2H-MoS2, interstitial Ru (Ru_{i})
functional: DD-RSH-CAM
closest ruthenium–sulfur distance, charge state +2: 2.39 Å
closest ruthenium–sulfur distance, charge state +1: 2.24 Å
closest ruthenium–sulfur distance, charge state 0: 2.21 Å
closest ruthenium–sulfur distance, charge state -1: 2.18 Å
closest ruthenium–sulfur distance, charge state -2: 2.17 Å